Simulation summary

r²SCAN run on Ho₃Ga₅O₁₂ garnet finished: energy separation between the two highest valence bands = 0.00 eV
r2SCAN+rVV10 run on C13H23BN2 in P21 finished: energy separation between the two highest valence bands = 0.00 eV
r2SCAN+rVV10 run on BaIn2SnBr6 in R3 finished: energy separation between the two highest valence bands = 0.05 eV
r2SCAN+rVV10 run on C14H20O3 in P-1 finished: energy separation between the two highest valence bands = 0.03 eV
r2SCAN+rVV10 run on PmTeCl in P4/nmm finished: energy separation between the two highest valence bands = 0.00 eV
r2SCAN+rVV10 run on Rb4Ag2SbP in Amm2 finished: energy separation between the two highest valence bands = 0.26 eV
r2SCAN+rVV10 run on NaLi₂AsI₆ in R3 finished: energy separation between the two highest valence bands = 0.07 eV
r2SCAN+rVV10 run on C₆H₁₆N₂O₆ in P2₁ finished: energy separation between the two highest valence bands = 0.00 eV
r2SCAN+rVV10 run on Nb3SeCl7 in P3m1 finished: energy separation between the two highest valence bands = 0.02 eV
r²SCAN run on TbPaGe2O8 in I-4m2 finished: energy separation between the two highest valence bands = 0.00 eV
r2SCAN+rVV10 run on C₁₉H₁₅N₃OS in P2₁ finished: energy separation between the two highest valence bands = 0.00 eV
r2SCAN+rVV10 run on C₁₃H₁₂N₂O₄ in P2₁ finished: energy separation between the two highest valence bands = 0.00 eV
r2SCAN+rVV10 run on PdGeTe3 in C2/m finished: energy separation between the two highest valence bands = 0.39 eV
r2SCAN+rVV10 run on Sr₆N₃HI₂ in P3̄m1 finished: energy separation between the two highest valence bands = 0.00 eV
r2SCAN+rVV10 run on TlAuBr₂Cl₂ in C2/c finished: energy separation between the two highest valence bands = 0.00 eV
r²SCAN run on La5Y11O24 in P1 finished: energy separation between the two highest valence bands = 0.02 eV
r2SCAN+rVV10 run on Tl₃Y₂SbSe₆ in C2/m finished: energy separation between the two highest valence bands = 0.84 eV
r²SCAN run on Ac2ONF in P3m1 finished: energy separation between the two highest valence bands = 0.61 eV
r²SCAN run on Ag₃Sc₃HfSe₈ in R3̄m finished: energy separation between the two highest valence bands = 0.00 eV
r2SCAN+rVV10 run on Rb3LaDy2Te6 in C2/m finished: energy separation between the two highest valence bands = 0.00 eV
r2SCAN+rVV10 run on Rb₂MgTe₂ in Ibam finished: energy separation between the two highest valence bands = 0.17 eV
r²SCAN run on KBe₄SbO₇ in P6₃mc finished: energy separation between the two highest valence bands = 0.02 eV
r2SCAN+rVV10 run on Na₂AgAsSe₄ in I4̄ finished: energy separation between the two highest valence bands = 0.46 eV
r2SCAN+rVV10 run on Sr5As3H in P63/mcm finished: energy separation between the two highest valence bands = 1.06 eV